Simulation summary

1. InF<sub>3</sub> [Pm-3m, No. 221]: BLYP (remark: doubtful) hole eff. mass (directional harmonic avg.) 3.323 m₀